DFT results

crystal; space group; case; theory; calculated maximum gap around the Fermi energy [eV]; calculated highest occupied to lowest unoccupied eigenvalue gap [eV]; net magnetic moment of the simulation cell (spin only) [μB]
tetragonal Cs₂Sr₂PAs; P4mm; Si(As), doped with 12.5% silicon; HSE06; 0.941; 0.941; 1